Simulation summary

Task: estimate the EAM (force field) result for tetragonal Au4Cu [I4/mmm, No. 139].
Answer: lowest optical phonon at the zone centre (negative if imaginary) 51.62 cm⁻¹

Task: estimate the PET-OMat-S (machine-learned potential) result for La8As2Sb2SeS3 [C2/m].
Answer: lowest optical phonon at the zone centre (negative if imaginary) 65.97 cm⁻¹

Task: estimate the r²SCAN result for cubic Y3Tl [Pm-3m, No. 221] (+0.75% biaxial strain in the (111) plane).
Answer: lowest optical phonon at the zone centre (negative if imaginary) 78.77 cm⁻¹

Q: What does vdW-DF3-opt1 give for tetragonal CO2 (carbon dioxide) [P42/mnm, No. 136]?
A: The lowest optical phonon at the zone centre (negative if imaginary) is 108.7 cm⁻¹.

Task: estimate the GGA-PBEsol result for monoclinic CsAsH4 [C2, No. 5].
Answer: lowest optical phonon at the zone centre (negative if imaginary) 23.57 cm⁻¹, mean electronic relative permittivity 3.760 and long-wavelength refractive index (mean over directions) 1.939

Task: estimate the HSE03 result for tetragonal Pd5Au [P4/mmm, No. 123].
Answer: lowest optical phonon at the zone centre (negative if imaginary) 59.89 cm⁻¹

Q: What does r²SCAN give for trigonal BaCd2P2 [P-3m1, No. 164]?
A: The lowest optical phonon at the zone centre (negative if imaginary) is 69.17 cm⁻¹.

Q: What does PET-OMat-S (machine-learned potential) give for cubic WPt7 [Fm-3m, No. 225]?
A: The lowest optical phonon at the zone centre (negative if imaginary) is 25.72 cm⁻¹.

Task: estimate the PET-MAD-S 1.6 (machine-learned potential) result for Ca2SrAl2As4 [C2/m].
Answer: lowest optical phonon at the zone centre (negative if imaginary) 74.80 cm⁻¹

Task: estimate the MACE-MPA-0 (machine-learned potential) result for trigonal Ir5Ni2Si2Ge2 [P3m1, No. 156].
Answer: lowest optical phonon at the zone centre (negative if imaginary) 35.90 cm⁻¹

Task: estimate the r2SCAN+D3(BJ) result for tetragonal HgF (dimercury difluoride) [I4/mmm, No. 139] (at 0.5 GPa).
Answer: lowest optical phonon at the zone centre (negative if imaginary) 43.66 cm⁻¹

Q: What does GGA-PBEsol give for CaRu4Sb12 [Im-3]?
A: The lowest optical phonon at the zone centre (negative if imaginary) is 26.96 cm⁻¹.

Q: What does MACE-MPA-0 (machine-learned potential) give for trigonal ScPbIO6 [P312, No. 149]?
A: The lowest optical phonon at the zone centre (negative if imaginary) is 66.64 cm⁻¹.

Task: estimate the MACE-MPA-0 (machine-learned potential) result for orthorhombic TaIr2Co [Amm2, No. 38].
Answer: lowest optical phonon at the zone centre (negative if imaginary) 85.57 cm⁻¹

Task: estimate the GGA-PBEsol result for trigonal LiIrS2 [P-3m1, No. 164].
Answer: lowest optical phonon at the zone centre (negative if imaginary) 174.4 cm⁻¹, mean electronic relative permittivity 12.20 and long-wavelength refractive index (mean over directions) 3.492

Task: estimate the PET-OMat-S (machine-learned potential) result for orthorhombic HfZr2Ru4Ge4 [Immm, No. 71].
Answer: lowest optical phonon at the zone centre (negative if imaginary) 54.51 cm⁻¹

Task: estimate the MACE-MPA-0 (machine-learned potential) result for IrRh2Co2Pt3 [Fmmm].
Answer: lowest optical phonon at the zone centre (negative if imaginary) 58.22 cm⁻¹

Task: estimate the PET-OMAD-S (machine-learned potential) result for monoclinic ordered Ga0.5Al3.5NAs3 [Pm, No. 6].
Answer: lowest optical phonon at the zone centre (negative if imaginary) 27.60 cm⁻¹

Task: estimate the SevenNet-0 (machine-learned potential) result for cubic LiBa4Ta3O12 [Im-3m, No. 229].
Answer: lowest optical phonon at the zone centre (negative if imaginary) -75.85 cm⁻¹

Task: estimate the PET-MAD-S 1.6 (machine-learned potential) result for Zn3Hg3Se5Te [C2/m].
Answer: lowest optical phonon at the zone centre (negative if imaginary) -104.0 cm⁻¹

Task: estimate the EAM (force field) result for cubic Co7Au [Fm-3m, No. 225].
Answer: lowest optical phonon at the zone centre (negative if imaginary) 88.52 cm⁻¹

Q: What does PET-MAD-S 1.6 (machine-learned potential) give for orthorhombic ScInSn [Cmcm, No. 63]?
A: The lowest optical phonon at the zone centre (negative if imaginary) is 41.07 cm⁻¹.

Task: estimate the MACE-MPA-0 (machine-learned potential) result for tetragonal ordered TiCo2In0.5Al0.5 [P4/mmm, No. 123].
Answer: lowest optical phonon at the zone centre (negative if imaginary) 121.4 cm⁻¹

Task: estimate the GGA-PBEsol result for In2Al2PSb3 [P-4m2].
Answer: lowest optical phonon at the zone centre (negative if imaginary) 42.03 cm⁻¹

Task: estimate the GGA-PBEsol result for orthorhombic Sc2Al2B3N7 [Imm2, No. 44].
Answer: lowest optical phonon at the zone centre (negative if imaginary) -110.3 cm⁻¹

Q: What does HSE give for monoclinic Ni3AgSn2Sb [Cm, No. 8]?
A: The lowest optical phonon at the zone centre (negative if imaginary) is 74.98 cm⁻¹.

Q: What does rVV10 give for MgCu5Sn [P4/mmm]?
A: The lowest optical phonon at the zone centre (negative if imaginary) is 72.97 cm⁻¹.

Q: What does MACE-MPA-0 (machine-learned potential) give for Cr2TaZrC4 [P2/m] (remark: not the ground state)?
A: The lowest optical phonon at the zone centre (negative if imaginary) is -86.20 cm⁻¹.

Task: estimate the PET-MAD-S 1.6 (machine-learned potential) result for hexagonal Zr5Bi4 [P63/mcm, No. 193].
Answer: lowest optical phonon at the zone centre (negative if imaginary) 44.73 cm⁻¹

Task: estimate the MACE-MPA-0 (machine-learned potential) result for tetragonal Ba4Zr3Te10 [I4/mmm, No. 139].
Answer: lowest optical phonon at the zone centre (negative if imaginary) -33.45 cm⁻¹

Task: estimate the SevenNet-l3i5 (machine-learned potential) result for cubic W2CrMn [Fm-3m, No. 225].
Answer: lowest optical phonon at the zone centre (negative if imaginary) 108.1 cm⁻¹

Q: What does rVV10 give for monoclinic C8H5NiS5 [P21, No. 4]?
A: The lowest optical phonon at the zone centre (negative if imaginary) is 22.36 cm⁻¹.